{"compound": "lanthanum scandium thallium selenide (LaScTl₂Se₄)", "space_group": "P2/m", "system": "Hf_Sc, 1 of 4 replaced", "method": "optB86b-vdW", "remark": "doubtful: it includes the strain energy of another functional's geometry", "substitution energy E_sub [eV]": 1.55}